Simulation summary

r2SCAN predicts that an O atom (bonded to 1 Ga and 2 Zn; 3.62 Å from the defect) at an O vacancy (charge +2; the missing O was bonded to 2 Ga and 1 Zn; nearest metals Ga at 2.5 Å, Ga at 2.9 Å, Zn at 3.0 Å, Ga at 3.6 Å and In at 3.8 Å) in amorphous InGaZnO4 of low density (4.75 g/cm³) (remark: not checked against measurements; a learned potential made the glass; without the cell's charged background, about 0.2 eV higher per unit of positive charge; with the core hole its sign may differ) has an initial-state chemical shift of the O 1s binding energy from its mean in the defect-free film of -0.37 eV and an initial-state contribution to the O 1s binding energy shift, referenced to the same atom with no defect present of 0.42 eV.